Calculated properties

When an O atom (bonded to 1 In, 1 Ga and 1 Zn; to 2 In, 1 Ga and 1 Zn without the defect; 3.05 Å from the defect) at interstitial H (charge -1; as a hydroxyl; nearest metals Zn at 2.3 Å, Zn at 2.5 Å, Zn at 2.6 Å, In at 2.7 Å and Ga at 3.3 Å) in amorphous InGaZnO4 is calculated with r²SCAN (remark: such values missed their lab check; a learned potential made the glass; it may ionize in a larger cell; metals trap two of the electrons, and in HSE06 such forms are almost never as stable as charge +1), the oxygen-17 quadrupolar coupling C_Q is 5.15 MHz and the ηQ is 0.56.